Simulation summary

trigonal CoNi₂Si₆ (P3̄m1), (101̄0)-oriented surface, 9.8-Å-thick slab by r2SCAN meta-GGA -> WF 4.9 eV
orthorhombic MgZnGeO₄ (Imma) by DFT-LDA (remark: doubtful) -> reciprocal of the direction-averaged inverse hole effective mass 1.300 mₑ
tetragonal SnPbS₂ (P4/mmm), Bi_Pb center, 1-in-8 replacement by DFT-LDA (remark: doubtful: it includes the strain energy of another functional's geometry) -> substitution energy E_sub 0.7 eV
orthorhombic MgScGe₂ (Amm2) by DFT (PBEsol) -> lattice parameter a 3.746 angstrom, b lattice parameter 4.041 angstrom, cell length c 9.974 angstrom
trigonal WMoSe₃Te (P3m1), As_Te center, 1-in-4 replacement by rev-vdW-DF2 -> lattice parameter a 3.348 angstrom, cell length c 13.22 angstrom, ⟨dNN⟩ (dopant site, 3-fold coordination) 2.568 angstrom, relative change in volume per atom -1.302 %
Al3As2Sb (Imm2), neutral As-on-Al antisite (next to 2 As and 2 Sb), 30-atom cell by DFT (PBEsol) -> computed largest energy gap near the Fermi level 0.290 eV, computed energy gap between occupied and unoccupied states 0.255 eV
hexagonal MoPBr (P6₃mc), sheet, 2 layers thick by DFT (PBEsol) -> computed band-gap energy 0.0 eV
monoclinic GaAl₅N₆ (Cm) by PBE0 -> computed band-gap energy 5.7 eV
Ga (Cmce), (001) surface, 11.2 Å film by rSCAN (remark: doubtful: it includes the strain energy of another functional's geometry) -> specific surface energy 0.7 J m-2; vs observed: Ga (Cmce): mean surface energy 0.77 J/m² (293 K)
LuN (Fm-3m), (001) surface, 14.3 Å film by DFT (PBE) -> specific surface energy 1.1 J m-2
cubic KSrNbPO₆ (F4̄3m) by WC -> mean density of states in a window of roughly ±0.4 eV centred on EF 0.370 states/eV per atom
bismuthinite (bismuth sulfide) (Pnma), sheet, 1 layer thick by r²SCAN+D3(BJ) -> CBM effective mass 0.36 mₑ
AlIn2Ga5As8 (Cm) by DFT-LDA -> E_form -0.3 eV/atom
tetragonal FePt₂Hg (P4/mmm), (110)-oriented surface, 8.1-Å-thick slab by SevenNet-0 (machine-learned potential) -> specific surface energy 0.6 J m-2
rhombohedral PtTe (R3̄m) by r2SCAN meta-GGA -> mean density of states in a window of roughly ±0.2 eV centred on EF 0.461 states/eV per atom, average vF 8.077 10⁵ m/s
monoclinic GaAl₃Sb₂As₂ (Pm) by r2SCAN meta-GGA -> average distance from Sb to its 4 nearest neighbors 2.649 angstrom, average distance from As to its 4 nearest neighbors 2.486 angstrom
rhombohedral ordered MnTe₀.₅Se₀.₅ (R3̄m) by DFT (PBEsol) -> lattice parameter a 3.857 angstrom, cell length c 18.92 angstrom
rhombohedral scandium(III) telluride (R3̄m), sheet, 1 layer thick by PBE+D2 -> electron affinity (EA) 4.8 eV
zinc-blende gallium nitride, (110)-oriented surface, 14.6-Å-thick slab by r2SCAN meta-GGA -> ionisation energy 5.9 eV; vs observed: GaN (P63mc): ionisation energy 7.5 eV (p-type; sum of electron affinity and band gap)
ZrSi2-type hafnium digermanide, (001)-oriented surface, 9.4-Å-thick slab by DFT (PBEsol) -> WF 4.3 eV
Pt6CoNiGe4Si4 (Cm) by DFT (PBE) -> mean density of states in a window of roughly ±0.4 eV centred on EF 0.297 states/eV per atom, energy relative to the composition-weighted average of Pt₃NiGe₂Si₂ and Pt₃CoGe₂Si₂ in their Pm forms -1.338 meV atom⁻¹
TaWMo (I4mm), (110) surface, 4.5 Å film by DFT (PBEsol) -> specific surface energy 3.2 J m-2
monoclinic ordered Ge₀.₂₅Si₀.₇₅ (Pm), P_Si center (site 2 of 9), 1-in-18 replacement by DFT (PBE) -> substitution energy E_sub 0.3 eV
ordered In₀.₅Ga₀.₅S, Ga_In⁰ center in a sheet, relative to the pure elements, supercell of 36 atoms by DFT (PBE) -> formation energy -0.3 eV